Crystal  Space group  Functional  Mean interatomic distance between hafnium and its 4 nearest neighbouring atoms [angstrom]  Mean interatomic distance between zirconium and its 4 nearest neighbouring atoms [angstrom]
Hf3ZrTa2W2Si4  No. 6  DFT-r2SCAN  2.751  2.747